tetragonal BaYFe4O7 | r2SCAN | mean density of states in a window of roughly ±0.4 eV centred on E_F: 0.351 states/eV per atom | spin polarization near E_F: -100 % | largest on-site spin moment: 3.722 Bohr magnetons